- As$_{4}$GaIn$_{7}$Sb$_{4}$ (Pm, No. 6): B3LYP calculated energy gap between occupied and unoccupied states 0.153 eV
- Al$_{5}$As$_{4}$Ga$_{3}$Sb$_{4}$ (P1, No. 1): WC calculated energy gap between occupied and unoccupied states 0.029 eV
- h-InO$_{3}$Y, substitutional Pb on the In site, substituted fraction x = 1/6: vdW-DF2 calculated energy gap between occupied and unoccupied states 0.000 eV
- ordered Si$_{0.5}$Ge$_{0.3}$Sn$_{0.2}$ (Imm2, No. 44), neutral Si-site vacancy (site 1 of 5), 30-atom supercell: HSE06 calculated energy gap between occupied and unoccupied states 0.000 eV